Computed values

According to r²SCAN, LiCuAl2Si (R3m) (no spin) has a formation energy of 0.20 eV/atom.